Calculated properties

r2SCAN meta-GGA gives Co on Hf's site in monoclinic HfO2 (space group P21/c) (net spin 3 μB at charge +2 and 2 μB at charge +1, in a metastable form at charge +1) (remark: the same atoms are lower as another defect; the spin is unsure; one charge would lose its carrier to a band; the host also self-traps holes; from an extrapolated curve; such barriers missed their lab check, and real ones can be far lower) a Marcus capture barrier (hole capture at charge +1) of 0.13 eV.
HSE06 hybrid DFT gives the point defect Ni_Si in elemental silicon (total magnetic moment 0 μB for q = 0 and 1 μB for q = -1) (remark: the spin is unsure; the carrier changes its orbital on the way; such barriers missed their lab check, and real ones can be far lower) a Marcus capture barrier (electron capture at charge 0) of 0.20 eV.
r2SCAN meta-GGA predicts that the point defect O_C in 4H-carborundum (space group P6_3mc) (at a hexagonal (h) C lattice site, total spin moment 0 μB in the +2 charge state and 1 μB in the +1 charge state) (remark: other motions may carry the capture; the carrier moves to other atoms on the way, and a lower barrier may exist; such barriers missed their lab check, and real ones can be far lower) has a Marcus capture barrier (electron capture at charge +2) of 0.07 eV.